Q: What does HSE06 give for the V_O–Si_Hf complex in zircon-type HfSiO4 (charge -1, spin 1/2, about C1 symmetry)?
A: The net spin on all the Hf atoms is 0.02 electrons, the net spin on all the O atoms is 0.32 electrons and the net spin on all the Si atoms is 0.66 electrons.

Task: estimate the r²SCAN result for an O atom (bonded to 3 Ga; 3.81 Å from the defect) at interstitial H (charge -1; as H on metal; nearest metals Zn at 1.7 Å, Ga at 1.7 Å, Ga at 3.2 Å, Ga at 3.3 Å and Ga at 3.4 Å) in a-Ga-Zn-O (cation ratio Ga:Zn = 2:1) (remark: such values missed their lab check; a learned potential made the glass; usually not the lowest form at this charge; includes a lasting rearrangement of the glass).
Answer: quadrupole coupling C_Q of ¹⁷O 6.74 MHz and field-gradient asymmetry η 0.49

Q: What does r²SCAN ΔSCF give for an In atom (with a share of the trapped electrons; neighbours O at 2.07, 2.40, 2.41 and 2.46 Å; nearest metal In at 3.00 Å; 1.59 Å from the defect) at an O vacancy (charge 0; the missing O was bonded to 3 In and 1 Zn; nearest metals In at 1.6 Å, In at 2.1 Å, In at 2.4 Å, Zn at 2.7 Å and In at 3.7 Å) in a-In-Zn-O (cation ratio In:Zn = 2:1) (remark: not checked against measurements; a learned potential made the glass; it may ionize in a larger cell)?
A: The core-level In 3d binding-energy shift (relative to its element's mean in the defect-free film) is -0.47 eV.

Q: What does rev-vdW-DF2 give for an ordered monolayer of the thiol C11H24S (R-SH → RS* + ½ H2, R = undecyl) on clean NiAl(110) surface (3.46 molecules per nm², 2 per cell)?
A: The number of gauche bonds in the tails is 0 per cell, the mean number of bonds to the surface is 2 per molecule, the mean bond length from the molecule's S to the surface's Ni is 2.29 Å and the mean bond length from the molecule's S to the surface's Al is 2.37 Å.

Task: estimate the r²SCAN result for an In atom (bonded to 5 O; to 6 O without the defect; 2.66 Å from the defect) at an O vacancy holding one H (charge +1; as H on metal; the missing O was bonded to 4 In; nearest metals In at 1.9 Å, In at 2.2 Å, In at 2.2 Å, In at 2.7 Å and In at 3.4 Å) in amorphous form of In2O3 (remark: such values missed their lab check, which had only other elements; a learned potential made the glass).
Answer: quadrupole coupling C_Q of ¹¹⁵In 160 MHz and field-gradient asymmetry η 0.31

Q: What does r²SCAN+rVV10 give for a slab model of the orthorhombic Pca21 HfO2 (010) surface (free-standing, 6 cation layers) (polar axis c, with 4 H2O taken up on each face per 26 Å² cell) (remark: this method missed its lab check; the bare film is only metastable)?
A: The energy change from the bare film (per H2O taken up, negative if favorable) is -1.388 eV.

Q: What does r²SCAN give for an O atom (bonded to 1 Ga and 2 Zn; 2.95 Å from the defect) at interstitial H (charge -1; as H on metal; nearest metals Ga at 1.7 Å, Zn at 1.7 Å, Ga at 2.6 Å, Zn at 2.9 Å and Zn at 3.3 Å) in a-Ga-Zn-O (cation ratio Ga:Zn = 1:2) (remark: not checked against measurements; a learned potential made the glass; usually not the lowest form at this charge; without the cell's charged background, about 0.2 eV higher per unit of positive charge; with the core hole its sign may differ)?
A: The initial-state O 1s binding-energy shift (relative to its element's mean in the defect-free film) is -0.40 eV and the initial-state O 1s binding-energy shift (relative to the same atom without the defect) is 0.13 eV.

Q: What does r²SCAN give for the O_C–Be_C complex in cubic diamond (C) (net spin 1 μB at charge -1 and 0 μB at charge -2) (remark: such values missed their lab check)?
A: The emission width at 0 K (hole capture at charge -2) is 0.31 eV.

Q: What does ωB97M-V//ωB97X-D3(BJ) give for the gas-phase dissociation Cu(nacnac)(CNMe)⁺ → Cu(nacnac) + CNMe⁺ (CNMe: methyl isocyanide, nacnac: N,N'-dimethyl-2,4-pentanediiminato) (remark: not checked against measurements)?
A: The dissociation energy at 0 K is 6.77 eV.

Q: What does HSE06 give for the Sc_Al–Be_Al complex in wurtzite AlN (charge 0, spin 1/2, about C1 symmetry, nucleus: N with 4 Al at 1.89 to 1.90 Å, 2.87 Å from the atom with the most spin)?
A: The isotropic ¹⁴N hyperfine coupling a is 3.88 MHz, the axial ¹⁴N hyperfine coupling b (A∥ = a + 2b) is 2.56 MHz, the quadrupole coupling eQVzz/h of ¹⁴N is 0.17 MHz, the field-gradient asymmetry η is 0.65, the net spin on the atom (in its Voronoi cell) is 0.044 electrons and the net s spin on the atom (in its PAW sphere) is 0.002 electrons.

Task: estimate the HSE06 result for a near-interfacial V_O center in the SiO2 (amorphous)/β-Ga2O3(-201) stack (0.4 Å into the amorphous SiO2 from interface 2, at a site bonded to 2 Ga + 1 Si) (remark: one site in one model; this method missed its lab check).
Answer: effective correlation energy U (charge +1) 0.16 eV

Task: estimate the ωB97X-D3(BJ) result for the transition state of the gas-phase ligand exchange SiH3F + BH3 → SiH4 + BH2F (singlet path).
Answer: B-F distance (forming bond) 1.54 Å and B-F Mayer bond order (forming bond) 0.61